* intermetallic Hf2Cd (I4/mmm, No. 139), spin-unpolarized: r2SCAN+rVV10 ΔH_f -0.10 eV/atom
* LiAlGeO4 (Imma, No. 74): r2SCAN ΔH_f -2.50 eV/atom
* yttrium indium fluoride (YInF6) (R-3, No. 148): r2SCAN+rVV10 ΔH_f -3.61 eV/atom
* zirconium titanium oxide (ZrTiO2) (P31m, No. 157): r2SCAN ΔH_f -2.82 eV/atom
* Mg3Nb6O9F2 (P-3m1, No. 164): r2SCAN ΔH_f -2.64 eV/atom
* lithium zirconium telluride (LiZr2Te3) (P6_3/mmc, No. 194): r2SCAN+rVV10 ΔH_f -1.06 eV/atom
* potassium dihydrogen vanadate (Fdd2, No. 43): r2SCAN ΔH_f -1.96 eV/atom
* TcCoAl4 (F222): r2SCAN ΔH_f -0.47 eV/atom